Computed values

We ran HSE06 hybrid DFT on a pair made of substitutional Nb on the Zr site and substitutional Sc on the Zr site (Nb_Zr–Sc_Zr) in baddeleyite (zirconium oxide) (charge -1, spin 1/2, about C1 symmetry, nucleus: Nb with 7 O at 1.96 to 2.31 Å, part of the defect and with the most spin) (remark: transition-metal guests' couplings missed their lab check; much of the isotropic part may be the PAW potential's error; the PAW potential put a test molecule's isotropic part far off; the orbital term is left out, and may be large) and found that its isotropic HFCC of niobium-93 is -246 MHz. When the adsorbed product of the step Zr(NMe2)4 → Zr(NMe2)3* + NMe2* on pristine (10-10)-oriented slab of wurtzite-phase ZnO (surface concentration Γ = 0.75 nm⁻²) is calculated with r2SCAN on r2SCAN+rVV10 geometries (remark: the product may have lower forms), the adsorbate-induced vacuum level shift relative to the adsorbate-free surface is -1.11 eV. We ran r2SCAN + transition-state theory on interstitial H in amorphous Sn-Zn oxide (Sn:Zn = 1:2) (154-atom sample no. 4) (remark: a learned potential made the glass; the activation energy is too high, to judge by measurements on In-Ga-Zn oxides) and found that its Arrhenius E_a of defect diffusivity D, charge +1, 100–400 °C is 1.01 eV and its Arrhenius pre-exponential of the diffusivity as log10(D_0 in cm²/s), q = +1, T = 100–400 °C is -2.2. When substitutional Ga on the Sn site (Ga_Sn) in rutile tin(IV) oxide (space group P42/mnm) (q = +1, n_def = 1 × 10²⁰ cm⁻³, no scattering by free carriers) is calculated with HSE06 (partly with r2SCAN force constants) + T-matrix and Boltzmann transport (remark: the same calculation in r2SCAN missed its lab check on dopants that give free carriers; the defect's scattering is probably a little low), the mode-averaged phonon-defect scattering rate at 1.5 THz with only the interatomic force constants (IFCs) perturbed is 2.4 ns⁻¹, the mode-averaged phonon-defect scattering rate at 2 THz with only the interatomic force constants (IFCs) perturbed is 10 ns⁻¹, the mode-averaged phonon-defect scattering rate at 3 THz with only the interatomic force constants (IFCs) perturbed is 91 ns⁻¹, the mode-averaged phonon-defect scattering rate at 4 THz with only the interatomic force constants (IFCs) perturbed is 78 ns⁻¹, the mode-averaged phonon-defect scattering rate at 6 THz with only the interatomic force constants (IFCs) perturbed is 100 ns⁻¹ and the mode-averaged phonon-defect scattering rate at 8 THz with only the interatomic force constants (IFCs) perturbed is 100 ns⁻¹. When the reaction Si-O-H* + Zr(NMe2)4 → Si-O-Zr(NMe2)3* + HNMe2 (next cycle's ligand exchange; following O-H* + SiCl4 → O-SiCl3* + HCl and then O-SiCl3* + H2O → O-SiCl2(OH)* + HCl and then O-SiCl2(OH)* + H2O → O-SiCl(OH)2* + HCl and then O-SiCl(OH)2* + H2O → O-Si(OH)3* + HCl; the grafted Si is bonded to one O of the surface) on low-cristobalite SiO2(101) carrying 4.9 single (Q³) SiOH groups per 100 Å² (in-plane supercell area of 1.63 nm²) is calculated with r2SCAN+rVV10, the ΔZPE_ads (pre-reaction state) is 0.02 eV and the zero-point energy correction to the reaction energy (separated reactants to separated products) is 0.03 eV. When a wurtzite AlN(0001) thin-film capacitor with its top and bottom Cr(111) electrodes shorted together (single-domain film of 8 cation layers, sharp interfaces, bcc Cr electrodes strained to the film lattice) is calculated with r2SCAN+rVV10 (remark: not checked against measurements; an electrode reconstructed), the out-of-plane polarization ratio P_mid-film/P_bulk is 101 %. We ran ωB97M-V without VV10//ωB97X-D3(BJ) on gaseous Ti(NEt2)4 (name: tetrakis(diethylamido)titanium) and found that its total dipole moment is 0.36 D. When Sb on La's site in hexagonal La2O3 (space group P-3m1) (net spin 0 μB at charge +2 and 1 μB at charge +1, in a metastable form at charge +1) is calculated with HISS (remark: one charge is never the lowest (negative U); one vibration describes it poorly; the host also self-traps holes; such values missed their lab check), the FWHM at 0 K of the luminescence from hole capture by a centre of charge +1 is 0.42 eV.